Simulation summary

When Ba2 O6 Ti1 Zr1 (space group Fm-3m) (-1% [111] uniaxial strain) is calculated with r2SCAN (remark: doubtful: the result may have an error that comes from the set-up or the analysis), the m_e* is 0.65 mₑ.
We ran r2SCAN on C6 Hf5 Zr1 (space group C2/m) and found that its calculated band-gap energy is 0.0 eV.
We ran vdW-DF2 on Cr1 Mo1 O3 S3 (space group Pm) (at p = 4.5 GPa) and found that its V/N is 19 A^3/atom.
When C1 Hf5 N4 (space group R-3m) is calculated with PBEsol (remark: doubtful: it includes the strain energy of another functional's geometry), the E_f is -1.9 eV/atom.